Formula  Symmetry  System  Functional  Remark  Surface energy γ [J/m2]
orthorhombic Ta3WMo2 (010)  Amm2  film thickness 4.8 Å  EAM (force field)  -  2.52
CuPt-ordered In0.5Al0.5P (11-20)  R3m  film thickness 8.0 Å  LAK  doubtful: it includes the strain energy of another functional's geometry  0.83
trigonal LiAlS2 (11-20)  P3m1  film thickness 5.6 Å  PBEsol  -  0.36
NbNi3  Pmmn  (100) surface, 6.3 Å film  PBEsol  -  2.43
cubic AuIn2 (110)  Fm-3m  film thickness 11.5 Å  PBEsol  -  0.74
rhombohedral HfNbC2 (11-20)  R-3m  film thickness 9.7 Å  PBE  -  3.32
C49 TiSi2 (001)  -  film thickness 8.9 Å  LDA  doubtful: it includes the strain energy of another functional's geometry  1.97
ZrTiC  R3m  (11-20) surface, 4.8 Å film  PET-OMAD-S (machine-learned potential)  -  2.50
RhCo2  P-3m1  (10-10) surface, 8.9 Å film  r2SCAN  doubtful: it includes the strain energy of another functional's geometry  2.05
orthorhombic ordered Hf0.5Ti0.5N (010)  Pmmn  film thickness 8.8 Å  rev-vdW-DF2  -  1.84
rutile MgF2 (100)  -  film thickness 7.0 Å  SevenNet-0 (machine-learned potential)  -  0.68
WC-type NbN (11-20)  -  film thickness 5.9 Å  PBEsol  -  3.17
orthorhombic HfMoAs2 (010)  Imm2  film thickness 7.1 Å  PBEsol  -  1.91
15R-ZnS (11-20)  R3m  film thickness 5.7 Å  PBEsol  -  0.55
orthorhombic ordered Ta0.5Nb0.5N (100)  Imm2  film thickness 5.8 Å  PBEsol  -  3.53
trigonal Si2CGe (11-20)  P3m1  film thickness 6.9 Å  PBEsol  doubtful: it includes the strain energy of another functional's geometry  0.46